Crystal & Space group & Functional & Mean distance from the Pd site to its 13 nearest neighbours [Å] \\
\hline
Pd2Ni6GeSi3 & Pm & DFT-PBEsol & 2.651 \\